DFT results

Compound; Symmetry; Method; Theoretical band gap Eg [eV]
SnTiCa2Si2O10; P-1, No. 2; HSE; 5.1
LaN (lanthanum nitride); I4mm, No. 107; HSE; 0.8
FeCuSeS; Pmm2, No. 25; HSE; 1.3
Ga3Co2Mn5V2; I-4m2, No. 119; r²SCAN; 0.0
InCdGeSb3; P21, No. 4; r2SCANh; 1.1
AlSiS3; C2/m; HSE; 3.3
MnTcN; P63mc; HSE; 0.3
Cs2CuVTe3S; Pbcm; r²SCAN; 0.7